{"formula": "cubic LiI", "sg": "Fm-3m", "xc": "revPBE", "long-wavelength transverse optical (TO) phonon frequency [cm^-1]": 89.0, "experimental value": "zone-centre TO phonon = 141.6 cm⁻¹ (300 K)"}